1. AlPbO3 (space group P-31m), +0.5% uniaxial strain along [11-20]: HSE06 hybrid DFT theoretical band gap 1.42 eV
2. Ti4BN3 (space group Pm-3m): r2SCAN meta-GGA formation energy per atom -1.64 eV per atom
3. F6 Ga1 Li1 Rb2 (space group Fm-3m, No. 225): r2SCAN meta-GGA (remark: without LO-TO splitting) ω_max(Γ) 508 cm⁻¹
4. hafnium triselenide (space group P21/m, No. 11): DFT-LDA electronic DOS in a window of about ±0.4 eV centered on the Fermi energy 0.240 states/eV per atom
5. Co4 Ge4 Zr3 (space group Immm, No. 71), (001) in-plane biaxial strain of -0.8%: r2SCAN meta-GGA (remark: without LO-TO splitting) ω_max(Γ) 307 cm⁻¹
6. Ge1 Hf4 In1 N2 (space group P-6m2, No. 187): DFT (PBEsol) lowest Γ-point phonon frequency excluding acoustic modes (imaginary reported as negative) 56.13 cm⁻¹, phonon contribution to the basal-plane electrical resistivity at 300 K 22.04 μΩ·cm, e-ph resistivity at 300 K (I ∥ c) 49.59 μΩ·cm, electron-phonon coupling constant λ 0.451, electron mean free path at 300 K 5.887 nm
7. K1 Rh1 Se2 (space group R3m, No. 160): HSE12 (remark: doubtful: the k-points may have missed a band edge, or a crossing of bands) theoretical band gap 2.12 eV
8. Br1 In1 O4 Sb2 (space group P4/mmm, No. 123): M11 theoretical band gap 6.56 eV
9. Ca2 Na1 O1 P1 (space group P4/mmm, No. 123): r2SCAN+D3(BJ) formation energy per atom -1.88 eV per atom
10. tungsten diboride (space group Pmmn, No. 59): HSE06 hybrid DFT formation energy per atom -0.36 eV per atom
11. Hf3 Si1 (space group Pm-3m, No. 221), constrained to the Ti3Si lattice: MS-B86bl electronic DOS in a window of about ±0.2 eV centered on the Fermi energy 0.812 states/eV per atom, average v_F 4.591 10⁵ m/s
12. SnTiSiGeO7 (space group P1): r2SCAN meta-GGA (remark: without LO-TO splitting) ω_max(Γ) 940 cm⁻¹